Sc₃RuC₄ contact to GaSb (001)
functional: r2SCAN with HSE06 band edges
remark: this method failed its lab check
barrier height ΦBn: 0.15 eV
barrier height ΦBp: 0.39 eV

tetragonal ZrS (001)/orthorhombic CsS (011) stack
functional: r2SCAN+rVV10
remark: this method failed a lab check: work of separation
work of separation W_sep: 0.27 J/m^2

orthorhombic Ag₂O₃ (110)/orthorhombic CaBr₂ (100) junction
functional: r2SCAN+rVV10 with HSE06 band edges
VBO (Ag₂O₃ − CaBr₂): 0.28 eV
CBO (Ag₂O₃ − CaBr₂): -3.90 eV

cubic RhSi (110)/cubic GaN (110) interface
functional: r2SCAN+rVV10 with HSE06 band edges
remark: this method failed a lab check: a barrier's change between two metals on one substrate
barrier height ΦBn: 0.80 eV
barrier height ΦBp: 2.21 eV

Ccce AuSn4(001) on P-4m2 AlInAs2(100) [zincblende (110)]
functional: r2SCAN+rVV10
minimum interfacial distance: 2.61 Å
interface dipole potential: -0.45 eV

hexagonal Zr₅Al₃C (101̄0)/cubic Sc₂O₃ (110) stack
functional: r2SCAN+rVV10
remark: this method failed a lab check: work of separation
work of separation W_sep: 1.54 J/m^2

P dissolved in Pd at 400 K
functional: DFT (r2SCAN)
grain boundary segregation free energy: -1.482 eV
lowest site segregation energy ΔE_seg: -1.800 eV
excess volume per solute atom: 19.827 Å³

NbGe2 on ZnO(10-10)
functional: r2SCAN with HSE06 band edges
remark: this method failed its lab check
barrier height ΦBn: -0.02 eV
barrier height ΦBp: 2.51 eV

hexagonal AlN (101̄0)/orthorhombic LaYO₃ (110) stack
functional: r2SCAN+rVV10
work of separation W_sep: 2.62 J/m^2
minimum interfacial distance: 1.75 Å
interface dipole potential: 2.22 eV

MAX-phase Ti₂AlN (0001)/cubic CdS (110) stack
functional: r2SCAN+rVV10
minimum interfacial distance: 2.37 Å
interface dipole potential: 0.26 eV

NiSi₂ contact to Si (001), with Te segregation
functional: DFT (r2SCAN)
energy per unit interface area: 1.02 J/m^2

WGe2 on BP(001)
functional: DFT (r2SCAN)
energy per unit interface area: 0.72 J/m^2